DFT results

When the complex formed by the gallium vacancy and a manganese dopant on a gallium site (V_{Ga}–Mn_{Ga}) in gallium nitride (GaN) (charge 0, spin 5/2, about Cs symmetry, nucleus: Mn with 4 N at 1.72 to 1.98 Å, part of the defect and with the most spin) is calculated with DD-PBE0 on HSE06 geometries (remark: not checked against measurements; may be spin-contaminated), the ⁵⁵Mn quadrupole coupling constant CQ is 71.2 MHz.
When a manganese dopant on a silicon site (Mn_{Si}) in sinoite (disilicon dinitride oxide) (charge +1, spin 1, about C1 symmetry, nucleus: Mn with 1 O at 1.68 Å and 3 N at 1.75 to 1.76 Å, part of the defect and with the most spin) is calculated with DD-PBE0 on HSE06 geometries (remark: not checked against measurements), the ⁵⁵Mn quadrupole coupling constant CQ is 16.3 MHz.